ZnAlAsS (space group R3m), +1% biaxial strain in the (10-10) plane by MGGAC -> calculated band gap 2.37 eV
Sc4SbTe4 (space group C2/m) by DFT (PBEsol) -> volume 26.6 Å³/atom